Calculated properties

compound	space group	case	theory	remark	result
Ru₅VTa₂	Pbam	-	GGA-PBEsol	-	D(E) averaged from about 0.4 eV below to about 0.4 eV above EF 0.572 states/eV per atom
Ti₂WC₂Si	P3m1	neutral missing Si atom (next to 3 Ti and 3 W), calculated in a cell of 48 atoms	GGA-PBEsol	-	D(E) averaged from about 0.4 eV below to about 0.4 eV above EF 0.389 states/eV per atom
Co₃Rh₃Mo₂	P-6m2	Cu on the Co site, substituted fraction x = 1/9	HSE	-	D(E) averaged from about 0.4 eV below to about 0.4 eV above EF 0.429 states/eV per atom; spin polarization near EF 3.66 %; net spin magnetic moment per cell 13.23 μ_B; highest spin moment of any atom 2.141 μ_B
gamma′-Co₃Nb	-	-	r²SCAN+rVV10	-	D(E) averaged from about 0.4 eV below to about 0.4 eV above EF 0.823 states/eV per atom
AgSrBaB₂S₆	Cm	-	GGA-PBEsol	-	D(E) averaged from about 0.4 eV below to about 0.4 eV above EF 0.142 states/eV per atom
AlV₃Zr₂	R-3m	Si on the Al site, substituted fraction x = 1/4	AM05	-	D(E) averaged from about 0.4 eV below to about 0.4 eV above EF 1.507 states/eV per atom
Mn2Fe3Pt3Ni8	Pm	Ag substituting for Mn (next to 1 Fe, 1 Mn, 8 Ni and 2 Pt), 1 in 4	GGA-PBEsol	-	D(E) averaged from about 0.4 eV below to about 0.4 eV above EF 0.973 states/eV per atom; spin polarization near EF -24.19 %; net spin magnetic moment per cell 38.51 μ_B; highest spin moment of any atom 3.444 μ_B
FeCoNi4S8	I-4m2	N substituting for S (next to 1 Co and 3 Ni), 1 in 16	HISS+SOC	doubtful: the run may have ended in a false, metastable or unconverged electronic or spin state	D(E) averaged from about 0.4 eV below to about 0.4 eV above EF 0.319 states/eV per atom
HfTaSe	P4/nmm	neutral Se interstitial, 24-atom cell	r²SCAN+D3(BJ)	-	D(E) averaged from about 0.4 eV below to about 0.4 eV above EF 0.304 states/eV per atom
Ru₆TaTi	P4/mmm	neutral Ru-on-Ta antisite, calculated in a cell of 32 atoms	HSE12	-	D(E) averaged from about 0.4 eV below to about 0.4 eV above EF 0.737 states/eV per atom
GaBaP₂O₈	C2/m	Ge on the P site, substituted fraction x = 1/6	r²SCAN+SOC	-	D(E) averaged from about 0.4 eV below to about 0.4 eV above EF 0.756 states/eV per atom
In₂Zn₃Ge₃N₈	Cmm2	-	HSEsol	-	D(E) averaged from about 0.4 eV below to about 0.4 eV above EF 0.032 states/eV per atom
CuScMg₂	P4mm	-	vdW-DF-cx	-	D(E) averaged from about 0.4 eV below to about 0.4 eV above EF 0.640 states/eV per atom
In₃Ti₂	P4/m	-	GGA-PBEsol	-	D(E) averaged from about 0.4 eV below to about 0.4 eV above EF 0.668 states/eV per atom
Zn₂Cu₅Au	Pbam	Pt on the Au site, substituted fraction x = 1/4	HSE	-	D(E) averaged from about 0.4 eV below to about 0.4 eV above EF 0.219 states/eV per atom
CuInAl	Ima2	-	LDA	-	D(E) averaged from about 0.4 eV below to about 0.4 eV above EF 0.353 states/eV per atom
SnIn₈Ca₂	Cmmm	Sr on the Ca site, substituted fraction x = 1/6	LDA	-	D(E) averaged from about 0.4 eV below to about 0.4 eV above EF 0.504 states/eV per atom
TiZrN₂	P4mm	P on the N site (site 3 of 6), substituted fraction x = 1/24	HSE	-	D(E) averaged from about 0.4 eV below to about 0.4 eV above EF 0.326 states/eV per atom
Rh₇Ru₅	P2/m	neutral missing Ru atom (next to 6 Rh and 6 Ru), calculated in a cell of 24 atoms	r²SCAN+rVV10	-	D(E) averaged from about 0.4 eV below to about 0.4 eV above EF 1.106 states/eV per atom
AlCo₄La	P-6m2	Ge on the Al site, substituted fraction x = 1/6	r²SCAN	-	D(E) averaged from about 0.4 eV below to about 0.4 eV above EF 0.908 states/eV per atom; spin polarization near EF -52.42 %; net spin magnetic moment per cell 31.89 μ_B; highest spin moment of any atom 1.844 μ_B
AlB2-type ScB₂	-	Pb on the Sc site, 6.25% Pb substitution	HSE	-	D(E) averaged from about 0.4 eV below to about 0.4 eV above EF 0.220 states/eV per atom
Ru₄Ba₄AsP₃	I4mm	-	r²SCAN+SOC	-	D(E) averaged from about 0.4 eV below to about 0.4 eV above EF 0.578 states/eV per atom; alloy formation enthalpy from the P4/nmm parent compounds BaRuP and BaRuAs 1.571 meV per atom
MoNbTa₂Se₈	Imm2	Br on the Se site (site 4 of 4), substituted fraction x = 1/16	LDA	doubtful: the cells may differ in a second way, such as a distortion that only some of them made, so their differences needn't come from the stated change	D(E) averaged from about 0.4 eV below to about 0.4 eV above EF 0.524 states/eV per atom
AlNb₄GeC₂	P-6m2	neutral missing Nb atom (site 2 of 2), calculated in a cell of 32 atoms	r²SCAN	-	D(E) averaged from about 0.4 eV below to about 0.4 eV above EF 0.445 states/eV per atom